Computed values

Within PBEsol, tetragonal ordered MgTiIrIn0.5Al0.5 in P-4m2 (biaxial ε_∥ = +1%, (001) plane) (remark: doubtful: two programs disagree under PBEsol) is found to have a mean electron effective mass of 0.98 electron masses. cubic Ag2HfSO6 in Fm-3m (pressurized to 2.5 GPa) was studied in HLE17, where its mean electron effective mass equals 0.53 electron masses. La2Hf2O7 in P21 (on the lattice of La2Ti2O7) was studied in HSE06, where its mean electron effective mass equals 1.89 electron masses. Within N12, PdPbF6 in R-3m is found to have a mean electron effective mass of 0.75 electron masses. Within SCAN, rhombohedral Pb3CdSnTe5 in R3m is found to have a mean electron effective mass of 0.12 electron masses. tetragonal SrPbW2O8 in I-4 was studied in TPSS, where its mean electron effective mass equals 1.47 electron masses. Within PBEsol, CaPdO3 in P63/mmc (at 4 GPa) is found to have a mean electron effective mass of 0.83 electron masses. Within PBEsol, rhombohedral Al5Ga2P6As in R3m (pressurized to 4 GPa) is found to have a mean electron effective mass of 0.32 electron masses. Within r²SCAN, monoclinic Sr2TeSeV4O16 in C2/m (uniaxial strain ε = +1% along [100]) is found to have a mean electron effective mass of 1.12 electron masses. Within PBEsol, rhombohedral BaTl2Se2O8 in R-3m (shear strain of +3.6% between the [0001] and [11-20] directions) is found to have a mean electron effective mass of 0.57 electron masses. Within HSE06, Cs2CoSeSF in Cm (-1% uniaxial strain along [11-20]) (remark: doubtful) is found to have a mean electron effective mass of 0.75 electron masses. C3H12GaN in R3m was studied in LDA, where its mean electron effective mass equals 2.23 electron masses. BaZrN2 in P4/nmm (+3% uniaxial strain along [001], other dimensions held) was studied in HSE06, where its mean electron effective mass equals 0.34 electron masses. Within mBEEF, CuSiO3 in Pmma (-1.6% biaxial strain in the (001) plane) (remark: not the ground state; doubtful) is found to have a mean electron effective mass of 2.40 electron masses. Within optB88-vdW, ScHI2 in R3m is found to have a mean electron effective mass of 1.09 electron masses. tetragonal MgC2 in P42/mnm was studied in vdW-DF-C09, where its mean electron effective mass equals 0.42 electron masses. Within r²SCAN, rhombohedral SrGeH6 in R-3m is found to have a mean electron effective mass of 0.29 electron masses. Within r²SCAN, cubic PbTi2SiO6 in Fm-3m (pressurized to 8 GPa) (remark: doubtful) is found to have a mean electron effective mass of 0.31 electron masses. Within HSE06, vacancy-ordered double perovskite Rb2PtCl6 in Fm-3m (+1% biaxial strain in the (001) plane, other dimensions held) (remark: doubtful: the result may have an error that comes from the set-up or the analysis) is found to have a mean electron effective mass of 0.73 electron masses. Within GFN1-xTB (tight binding), trigonal SiC in P3m1 (uniaxial strain ε = +1% along [1-100]) is found to have a mean electron effective mass of 0.61 electron masses. As measured, unstrained SiC (α, P63mc) has an electron mass of 0.6 m_e (averaged effective mass). Within PBEsol, rhombohedral ordered Mg0.5Zn0.5S0.25Se0.75 in R3m is found to have a mean electron effective mass of 0.16 electron masses. orthorhombic V2MoO8 in Cmm2 (uniaxial strain ε = +1.5% along [100]) was studied in PBEsol, where its mean electron effective mass equals 0.85 electron masses. Within HSEsol, triclinic C12H8N2O4 in P-1 (pressurized to 2 GPa) is found to have a mean electron effective mass of 0.86 electron masses. monoclinic YAlN2 in C2/m was studied in r²SCAN, where its mean electron effective mass equals 0.36 electron masses.